Simulation summary

r²SCAN gives Sc₂Pt₄GeSi (Amm2, #38) a D(EF) of 0.27 per eV per atom.
r2SCAN+rVV10 shifted to the HSE06 gap gives Rb₂Na₂BaBi₂ (R3̄m, #166) a calculated absorption onset relative to the band gap of 0.20 eV, a threshold energy for direct absorption of 10 per micrometer of 1.63 eV, a direct absorption coefficient at 589 nm of 15 per μm and a limiting efficiency of a 0.5-micrometre-thick solar cell based on the direct absorption spectrum of 18.7 %.
r²SCAN predicts that NbVGe₄ (C2/m, #12) has an avg. Bader vol. (Nb) of 14.4 Å3, an avg. Bader vol. (V) of 10.9 Å3 and an avg. Bader vol. (Ge) of 16.8 Å3.
r²SCAN gives Sc2Ru12Si7 (P-6) a cell volume per atom of 14 Å^3/atom.